First-principles data

Formula, Space group, Case, Functional, Result
W3V2TaC3, "P3m1, No. 156", on the lattice of TaNb2W3C3, r2SCAN meta-GGA, density of states N(E) averaged over approximately E_F ± 0.2 eV 0.431 states/eV per atom
Ir3Pt3GeSi2, "P-62m, No. 189", -, TASK, density of states N(E) averaged over approximately E_F ± 0.2 eV 0.579 states/eV per atom
CuIrMg4, "I422, No. 97", at 5 GPa, vdW-DF-cx, density of states N(E) averaged over approximately E_F ± 0.2 eV 0.218 states/eV per atom
V4SnB2Se, P-6m2, on the lattice of V4SnC2Se, LDA+U, density of states N(E) averaged over approximately E_F ± 0.2 eV 0.543 states/eV per atom
AlCuNiTi, "P63mc, No. 186", -, GGA-PBEsol, density of states N(E) averaged over approximately E_F ± 0.2 eV 0.589 states/eV per atom; polycrystalline shear modulus in the Voigt-Reuss-Hill approximation 76.21 GPa; E_VRH 196.9 GPa; C11 277.9 GPa; C12 111.0 GPa; C13 85.67 GPa
Cu2SrBaAs2, "P-3m1, No. 164", -, r2SCAN+SOC, density of states N(E) averaged over approximately E_F ± 0.2 eV 0.097 states/eV per atom
SnAg4Au, "C2/m, No. 12", -, GGA-PBEsol, density of states N(E) averaged over approximately E_F ± 0.2 eV 0.277 states/eV per atom
Al3ZnBa, "I-4m2, No. 119", -, r2SCAN-L, density of states N(E) averaged over approximately E_F ± 0.2 eV 0.361 states/eV per atom
Zr2Si3, "Fdd2, No. 43", -, r2SCAN meta-GGA, density of states N(E) averaged over approximately E_F ± 0.2 eV 0.488 states/eV per atom
BeCdPH, "P3m1, No. 156", -, HSEsol, density of states N(E) averaged over approximately E_F ± 0.2 eV 0.119 states/eV per atom
NiRh2LiC, "P4/mmm, No. 123", -, MS1, density of states N(E) averaged over approximately E_F ± 0.2 eV 0.755 states/eV per atom
InY2CaS, "P4/mmm, No. 123", on the lattice of CaLa2InS, HSE06 hybrid DFT, density of states N(E) averaged over approximately E_F ± 0.2 eV 0.495 states/eV per atom
CuAu2SbSe4, "I-42m, No. 121", at 1 GPa, HSE06 hybrid DFT, density of states N(E) averaged over approximately E_F ± 0.2 eV 0.045 states/eV per atom
Ti3Y, "Cmcm, No. 63", -, HSE12s, density of states N(E) averaged over approximately E_F ± 0.2 eV 0.723 states/eV per atom
PdNi4AlP, P4/mmm, -, r2SCAN meta-GGA, density of states N(E) averaged over approximately E_F ± 0.2 eV 0.172 states/eV per atom
RhRu, "P4/nmm, No. 129", -, GGA-PBEsol, "density of states N(E) averaged over approximately E_F ± 0.2 eV 1.039 states/eV per atom; average Fermi velocity 5.542 10⁵ m/s; direction-averaged Drude plasma frequency 9.000 eV; intraband plasma energy for polarisation parallel to the basal plane 9.424 eV; ħω_p,c 8.084 eV; ρ × λ (directional average) 4.088 10⁻¹⁶ Ω m²"